{"formula": "a single Cu adatom on bare GaAs(110)", "xc": "transition-state theory on r2SCAN+rVV10", "remark": "this method missed its lab check on barriers; the adatom is metastable, as it's lower once it enters or rearranges the surface", "rate per path of hopping in the easiest direction (25 °C) [s⁻¹]": 1.9e+10, "rate per path of hopping in the easiest direction (100 °C) [s⁻¹]": 4.9e+10}
{"formula": "lone Co adatom on the Ni-alloyed Cu(100) surface, with Ni in 25% of top-layer sites", "xc": "transition-state theory on PBEsol with r2SCAN+rVV10's prefactor", "remark": "not checked against measurements; the added element's arrangement is assumed", "rate per path of hopping in the easiest direction (25 °C) [s⁻¹]": 1.5e-05, "rate per path of hopping in the easiest direction (100 °C) [s⁻¹]": 0.046, "rate per path of hopping in the easiest direction (250 °C) [s⁻¹]": 460, "rate per path of hopping in the easiest direction (400 °C) [s⁻¹]": 75000}
{"formula": "single Cu adatom on one pseudomorphic layer of Au grown on Ru(0001)", "xc": "transition-state theory on PBEsol with r2SCAN+rVV10's prefactor", "remark": "not checked against measurements; the added element's arrangement is assumed; only a scale, as the barrier is under 3 kT", "rate per path of hopping in the easiest direction (250 °C) [s⁻¹]": 2.1e+11, "rate per path of hopping in the easiest direction (400 °C) [s⁻¹]": 3.5e+11}
{"formula": "one Co adatom on Co(0001) with substitutional In at x = 0.25 in the first atomic layer", "xc": "transition-state theory on r2SCAN+rVV10 with RPBE's prefactor", "remark": "not checked against measurements; the adatom is metastable, as it's lower once it enters or rearranges the surface; the added element's arrangement is assumed", "rate per path of hopping in the easiest direction (25 °C) [s⁻¹]": 1.2, "rate per path of hopping in the easiest direction (100 °C) [s⁻¹]": 400, "rate per path of hopping in the easiest direction (250 °C) [s⁻¹]": 290000, "rate per path of hopping in the easiest direction (400 °C) [s⁻¹]": 1.1e+07}
{"formula": "single Co adatom on 4H-SiC(0001), with one H on each top Si atom", "xc": "transition-state theory on rev-vdW-DF2", "remark": "the same calculation in r2SCAN+rVV10 missed its lab check on barriers; the prefactor is assumed, and may be tenfold off", "rate per path of hopping in the easiest direction (25 °C) [s⁻¹]": 55, "rate per path of hopping in the easiest direction (100 °C) [s⁻¹]": 11000, "rate per path of hopping in the easiest direction (250 °C) [s⁻¹]": 5.5e+06, "rate per path of hopping in the easiest direction (400 °C) [s⁻¹]": 1.8e+08}
{"formula": "one adsorbed iridium atom on the (100) surface of Ir", "xc": "transition-state theory on PBEsol with r2SCAN+rVV10's prefactor", "remark": "the same calculation in r2SCAN+rVV10 missed its lab check on barriers", "rate per path of hopping in the easiest direction (25 °C) [s⁻¹]": 3.6e-09, "rate per path of hopping in the easiest direction (100 °C) [s⁻¹]": 5.3e-05, "rate per path of hopping in the easiest direction (250 °C) [s⁻¹]": 3.0, "rate per path of hopping in the easiest direction (400 °C) [s⁻¹]": 1300}
{"formula": "single Ta adatom on the Al(111) surface", "xc": "transition-state theory on PBEsol", "remark": "the same calculation in r2SCAN+rVV10 missed its lab check on barriers; the search for paths was incomplete; a saddle lies slightly off the traced path; the prefactor is assumed, and may be tenfold off; only a scale, as the barrier is under 3 kT", "rate per path of hopping in the easiest direction (250 °C) [s⁻¹]": 1.2e+12, "rate per path of hopping in the easiest direction (400 °C) [s⁻¹]": 2.6e+12}
{"formula": "Co/Mo(110) (single adatom, 3% biaxial tensile strain)", "xc": "transition-state theory on r2SCAN+rVV10", "remark": "not checked against measurements; functionals disagree on its spin", "rate per path of hopping in the easiest direction (25 °C) [s⁻¹]": 260000, "rate per path of hopping in the easiest direction (100 °C) [s⁻¹]": 6.7e+06, "rate per path of hopping in the easiest direction (250 °C) [s⁻¹]": 2.7e+08, "rate per path of hopping in the easiest direction (400 °C) [s⁻¹]": 2.1e+09}
{"formula": "a single Cu adatom on Rh(111)", "xc": "transition-state theory on RPBE with PBEsol's prefactor", "remark": "the same calculation in r2SCAN+rVV10 missed its lab check on barriers; only a scale, as the barrier is under 3 kT", "rate per path of hopping in the easiest direction (250 °C) [s⁻¹]": 2.1e+11, "rate per path of hopping in the easiest direction (400 °C) [s⁻¹]": 3.5e+11}
{"formula": "In adatom on bare InP(110)", "xc": "transition-state theory on rev-vdW-DF2 with r2SCAN+rVV10's prefactor", "remark": "the same calculation in r2SCAN+rVV10 missed its lab check on barriers", "rate per path of hopping in the easiest direction (25 °C) [s⁻¹]": 1.9e+09, "rate per path of hopping in the easiest direction (100 °C) [s⁻¹]": 7.1e+09, "rate per path of hopping in the easiest direction (250 °C) [s⁻¹]": 3.2e+10}
{"formula": "single Au adatom on the Ta(110) surface", "xc": "transition-state theory on PBEsol with r2SCAN+rVV10's prefactor", "remark": "the same calculation in r2SCAN+rVV10 missed its lab check on barriers", "rate per path of hopping in the easiest direction (25 °C) [s⁻¹]": 68000, "rate per path of hopping in the easiest direction (100 °C) [s⁻¹]": 1.8e+06, "rate per path of hopping in the easiest direction (250 °C) [s⁻¹]": 7.4e+07, "rate per path of hopping in the easiest direction (400 °C) [s⁻¹]": 5.8e+08}
{"formula": "single adatom of Ni on a one-layer-thick WSe2 sheet", "xc": "transition-state theory on PBEsol with r2SCAN+rVV10's prefactor", "remark": "the same calculation in r2SCAN+rVV10 missed its lab check on barriers", "rate per path of hopping in the easiest direction (25 °C) [s⁻¹]": 1.6e-05, "rate per path of hopping in the easiest direction (100 °C) [s⁻¹]": 0.055, "rate per path of hopping in the easiest direction (250 °C) [s⁻¹]": 580, "rate per path of hopping in the easiest direction (400 °C) [s⁻¹]": 99000}
{"formula": "single Ni adatom on the W(110) surface", "xc": "transition-state theory on RPBE with r2SCAN+rVV10's prefactor", "remark": "the same calculation in r2SCAN+rVV10 missed its lab check on barriers", "rate per path of hopping in the easiest direction (25 °C) [s⁻¹]": 34000, "rate per path of hopping in the easiest direction (100 °C) [s⁻¹]": 1.1e+06, "rate per path of hopping in the easiest direction (250 °C) [s⁻¹]": 5.4e+07, "rate per path of hopping in the easiest direction (400 °C) [s⁻¹]": 4.7e+08}
{"formula": "single Mo adatom on the Ag(110) surface", "xc": "transition-state theory on RPBE with r2SCAN+rVV10's prefactor", "remark": "the same calculation in r2SCAN+rVV10 missed its lab check on barriers; the adatom is metastable, as it's lower once it enters or rearranges the surface; the prefactor is assumed, and may be tenfold off; only a scale, as the barrier is under 3 kT", "rate per path of hopping in the easiest direction (400 °C) [s⁻¹]": 3.1e+11}
{"formula": "single Ni adatom on NH-covered TiN(111) (θ_NH = 1 ML, occupying the next N layer's sites)", "xc": "transition-state theory on RPBE", "remark": "the same calculation in r2SCAN+rVV10 missed its lab check on barriers; an idealized termination; the prefactor is assumed, and may be tenfold off", "rate per path of hopping in the easiest direction (25 °C) [s⁻¹]": 4e-06, "rate per path of hopping in the easiest direction (100 °C) [s⁻¹]": 0.023, "rate per path of hopping in the easiest direction (250 °C) [s⁻¹]": 470, "rate per path of hopping in the easiest direction (400 °C) [s⁻¹]": 120000}
{"formula": "single Mg adatom on bare α-quartz SiO2(0001), closed by siloxane bridges", "xc": "transition-state theory on PBEsol", "remark": "the same calculation in r2SCAN+rVV10 missed its lab check on barriers; the prefactor is assumed, and may be tenfold off; only a scale, as the barrier is under 3 kT", "rate per path of hopping in the easiest direction (25 °C) [s⁻¹]": 5.1e+12, "rate per path of hopping in the easiest direction (100 °C) [s⁻¹]": 6.7e+12, "rate per path of hopping in the easiest direction (250 °C) [s⁻¹]": 9.8e+12, "rate per path of hopping in the easiest direction (400 °C) [s⁻¹]": 1.3e+13}
{"formula": "single adatom of Cl on a one-layer-thick MoS2 sheet", "xc": "transition-state theory on rev-vdW-DF2", "remark": "the same calculation in r2SCAN+rVV10 missed its lab check on barriers; the prefactor is assumed, and may be tenfold off", "rate per path of hopping in the easiest direction (25 °C) [s⁻¹]": 7.7e+08, "rate per path of hopping in the easiest direction (100 °C) [s⁻¹]": 5.9e+09, "rate per path of hopping in the easiest direction (250 °C) [s⁻¹]": 6.5e+10, "rate per path of hopping in the easiest direction (400 °C) [s⁻¹]": 2.6e+11}
{"formula": "Ir adatom on bare GaN(10-10)", "xc": "transition-state theory on HSE06//r2SCAN+rVV10 with r2SCAN+rVV10's prefactor", "remark": "the same calculation in r2SCAN+rVV10 missed its lab check on barriers; assumes that the spin changes freely along the path", "rate per path of hopping in the easiest direction (25 °C) [s⁻¹]": 0.17, "rate per path of hopping in the easiest direction (100 °C) [s⁻¹]": 86, "rate per path of hopping in the easiest direction (250 °C) [s⁻¹]": 100000, "rate per path of hopping in the easiest direction (400 °C) [s⁻¹]": 5.1e+06}
{"formula": "a single Au adatom on Pd(111)", "xc": "transition-state theory on PBEsol", "remark": "the same calculation in r2SCAN+rVV10 missed its lab check on barriers; only a scale, as the barrier is under 3 kT", "rate per path of hopping in the easiest direction (400 °C) [s⁻¹]": 1.2e+11}
{"formula": "Mo adatom on bare MgO(100)", "xc": "transition-state theory on rev-vdW-DF2 with r2SCAN+rVV10's prefactor", "remark": "the same calculation in r2SCAN+rVV10 missed its lab check on barriers; only a scale, as the barrier is under 3 kT", "rate per path of hopping in the easiest direction (400 °C) [s⁻¹]": 7.2e+10}
{"formula": "Fe on graphene (one adsorbed atom)", "xc": "transition-state theory on PBEsol with r2SCAN+rVV10's prefactor", "remark": "the same calculation in r2SCAN+rVV10 missed its lab check on barriers; assumes that the spin changes freely along the path; functionals disagree on its spin", "rate per path of hopping in the easiest direction (25 °C) [s⁻¹]": 0.066, "rate per path of hopping in the easiest direction (100 °C) [s⁻¹]": 34, "rate per path of hopping in the easiest direction (250 °C) [s⁻¹]": 42000, "rate per path of hopping in the easiest direction (400 °C) [s⁻¹]": 2.2e+06}
{"formula": "one ruthenium atom adsorbed on the bare (0001) face of β-phase Si3N4", "xc": "transition-state theory on PBEsol with r2SCAN+rVV10's prefactor", "remark": "the same calculation in r2SCAN+rVV10 missed its lab check on barriers; assumes that the spin changes freely along the path; the surface is metastable, as it has a lower form", "rate per path of hopping in the easiest direction (25 °C) [s⁻¹]": 5e-28, "rate per path of hopping in the easiest direction (100 °C) [s⁻¹]": 5.2e-20, "rate per path of hopping in the easiest direction (250 °C) [s⁻¹]": 7.2e-11, "rate per path of hopping in the easiest direction (400 °C) [s⁻¹]": 8.4e-06}
{"formula": "single Mo adatom on the Au(100) surface", "xc": "transition-state theory on PBEsol with r2SCAN+rVV10's prefactor", "remark": "the same calculation in r2SCAN+rVV10 missed its lab check on barriers; the adatom is metastable, as it's lower once it enters or rearranges the surface; functionals disagree on its spin", "rate per path of hopping in the easiest direction (25 °C) [s⁻¹]": 1.7e-05, "rate per path of hopping in the easiest direction (100 °C) [s⁻¹]": 0.050, "rate per path of hopping in the easiest direction (250 °C) [s⁻¹]": 460, "rate per path of hopping in the easiest direction (400 °C) [s⁻¹]": 72000}
{"formula": "Rh_1/α-Al2O3(0001) (adatom on the bare support)", "xc": "transition-state theory on rev-vdW-DF2 with r2SCAN+rVV10's prefactor", "remark": "the same calculation in r2SCAN+rVV10 missed its lab check on barriers", "rate per path of hopping in the easiest direction (25 °C) [s⁻¹]": 160000, "rate per path of hopping in the easiest direction (100 °C) [s⁻¹]": 4.4e+06, "rate per path of hopping in the easiest direction (250 °C) [s⁻¹]": 1.9e+08, "rate per path of hopping in the easiest direction (400 °C) [s⁻¹]": 1.6e+09}